Computed values

Compound  Symmetry  Theory  Remark  Formation enthalpy [eV per atom]  measured
Y2Sc2GaN5  R3m  SevenNet-l3i5 (machine-learned potential)  -  -1.42  -
Ga5AlN6  P3m1  PET-OMAD-S+D3(BJ) (machine-learned potential)  -  -0.83  -
iridium oxide  P42/mnm  optB88-vdW  -  -1.17  formation enthalpy = -242.7 kJ/mol (298.15 K)
NiAs-type chromium arsenide  -  r²SCAN  doubtful: it includes the strain energy of another functional's geometry  -0.34  -